DFT results

formula, case, functional, remark, result
Pr-doped orthorhombic Pbcn HfO₂ with 6.25% of cation sites doped and charge-compensating O vacancies on 1.56% of O sites, "stress-free, one quasi-random Hf30Pr2O63 cell", r2SCAN+rVV10, -, effective coordination number of Pr 6.0; mean bond length of Pr 2.353 Å; effective coordination number of Hf 5.7; mean bond length of Hf 2.079 Å; effective coordination number of O 2.8; mean bond length of O 2.085 Å
the gas-phase abstraction Pt(CH3)2(CO)2 + NH2 → Pt(CH2)(CH3)(CO)2 + NH3, -, PW6B95-D3(BJ)//ωB97X-D3(BJ), the same calculation in ωB97M-V missed its lab check on activation energies, "activation enthalpy at 298 K (from separated reactants, doublet path) 18.5 kJ/mol"